DFT results

Crystal; Space group; Functional; Shear modulus [GPa]; Elastic modulus (E) [GPa]
LiV4OF11; P1; r2SCAN+U; 42; 98